Calculated properties

amorphous HfO2 with 6.7 F per nm², surface Hf atom (bonded to 3 O and 3 F, and to N of the adsorbate; 2.7 Å below the adsorbate-free surface's top heavy atom) beside intact adsorbed NH3, coverage 0.84 per nm² | r2SCAN+rVV10 (remark: one small patch, and a learned potential made the glass; the surface is metastable, as it has a lower form; a bond of the surface opens) | shortest Hf-O bond distance: 1.97 Å | maximum Hf–O bond length: 2.04 Å | shortest Hf-F bond distance: 2.22 Å | maximum Hf–F bond length: 2.26 Å | distance from surface Hf to the bonded N atom of the adsorbate: 2.33 Å